Computed values

| crystal | space group | case | theory | remark | surface energy per unit area [J m-2] |
|---|---|---|---|---|---|
| PdNiBi2 | P-3m1 | (11-20) surface, 8.5 Å film | PBEsol | doubtful: it includes the strain energy of another functional's geometry | 0.87 |